- Ti2TaNi2PdGe3 in #38, -1.5% biaxial strain parallel to (001): DFT (PBEsol) maximum first-shell Ta–neighbour separation r_max 3.277 Å, out-of-plane strain normal to (001) 1.416 %
- TaSiCSn in Pmm2, at 5 GPa: DFT (r2SCAN) maximum first-shell Ta–neighbour separation r_max 3.043 Å, volumetric strain -3.628 %
- TaNbO5 in Pmn21: DFT (PBE) maximum first-shell Ta–neighbour separation r_max 2.189 Å
- TaTiWMo in Pmmn: DFT (r2SCAN) maximum first-shell Ta–neighbour separation r_max 2.808 Å
- TaNb3As2P2 in #25, uniaxial strain ε = +1.2% along [001]: DFT (r2SCAN) maximum first-shell Ta–neighbour separation r_max 2.608 Å, mean lateral strain ε_lat -0.310 %
- Ta3Ge4Si2 in #21, uniaxial strain ε = -2% along [001]: DFT (r2SCAN) maximum first-shell Ta–neighbour separation r_max 2.920 Å, mean lateral strain ε_lat 0.390 %
- Ta2NbW3 in #65, +1% biaxial strain parallel to (001): DFT (r2SCAN) maximum first-shell Ta–neighbour separation r_max 2.836 Å, out-of-plane strain normal to (001) -1.034 %
- Ta2NbN3 in #44: DFT (r2SCAN) maximum first-shell Ta–neighbour separation r_max 2.169 Å
- GaTaAs2Br2 in #6, at 1.5 GPa: PBE+D3(BJ) maximum first-shell Ta–neighbour separation r_max 2.927 Å, volumetric strain -3.962 %
- Li2ScTa in #25: DFT (LDA) maximum first-shell Ta–neighbour separation r_max 3.087 Å
- Ta2NbC3 in #12, uniaxial strain ε = +2.4% along [001]: DFT (PBE) maximum first-shell Ta–neighbour separation r_max 2.266 Å, mean lateral strain ε_lat -0.558 %
- TaPtS4 in #10, at 0.5 GPa: r2SCAN+D3(BJ) maximum first-shell Ta–neighbour separation r_max 2.475 Å, volumetric strain -1.387 %
- TaNb2AsO10 in #6, at 4 GPa: DFT (r2SCAN) maximum first-shell Ta–neighbour separation r_max 2.189 Å, volumetric strain -2.270 %
- DyTaO4 in #13, uniaxial strain ε = -2% along [010]: DFT (PBEsol) (remark: not the ground state) maximum first-shell Ta–neighbour separation r_max 2.187 Å, mean lateral strain ε_lat 0.492 %
- Ta2O5 in #65, uniaxial strain ε = -1% along [010]: DFT (PBE) maximum first-shell Ta–neighbour separation r_max 2.204 Å, mean lateral strain ε_lat 0.282 %
- Ta3Nb2C5 in #12, +2.4% biaxial strain parallel to (010): DFT (PBEsol) maximum first-shell Ta–neighbour separation r_max 2.278 Å, out-of-plane strain normal to (010) -1.422 %